DFT results

trigonal Sr-Y-Zn-Ga compound SrYZn2Ga2 [P-3m1]
functional: DFT-PBEsol
density of states N(E) averaged over approximately EF ± 0.2 eV: 0.390 states/eV per atom
polycrystalline shear modulus in the Voigt-Reuss-Hill approximation: 41.84 GPa
aggregate Young's modulus Y (VRH): 100.9 GPa
elastic stiffness constant C11: 145.6 GPa
elastic stiffness constant C12: 24.51 GPa
elastic stiffness constant C13: 29.93 GPa

trigonal PtTeSe [P3m1]
functional: DFT-PBEsol
remark: doubtful: it relaxed to a cell whose proportions differ from the given one's by over 8%
density of states N(E) averaged over approximately EF ± 0.2 eV: 0.347 states/eV per atom
average vF: 5.217 10⁵ m/s
isotropically averaged Drude plasma energy: 3.970 eV
free-carrier plasma energy in the ab plane: 4.109 eV
Drude plasma frequency for light polarized along c: 3.674 eV
direction-averaged ρλ: 20.11 10⁻¹⁶ Ω m²